Computed values

Task: estimate the HSE06 hybrid DFT result for SrSc2Se4 [Fd-3m] (at the lattice parameters of SrLu2Se4).
Answer: calculated band gap 2.70 eV